Simulation summary

| compound | system | method | remark | energy of the transition state less that on the clean surface, both relative to the gas [eV] |
|---|---|---|---|---|
| bond cleavage in N2H4* to yield NH2NH* and H* on Ir(111) with an acetylacetonate adlayer of 3.1 ligands nm⁻² | 1.61 nm² cell, acac: acetylacetonate | r2SCAN+rVV10//rev-vdW-DF2 | the same calculation in rev-vdW-DF2 missed its lab check on clean surfaces' barriers; the layer has a lower arrangement that the search missed; the barrier may be too high, as the path starts above the reactants' lowest state; the search may have missed a lower arrangement of the layer; the clean surface's cell may differ in width | 0.35 |
| the reaction Ru(C6H6)(chd)* → Ru(cyclo[CCHCHCHCHCH])(chd)* + H* on Ru(0001) precovered with 7.5 CO per nm² | 1.59 nm² cell, chd: 1,3-cyclohexadiene | r2SCAN+rVV10//rev-vdW-DF2 | the same calculation in rev-vdW-DF2 missed its lab check on clean surfaces' barriers; the clean surface's cell may differ in width | 0.24 |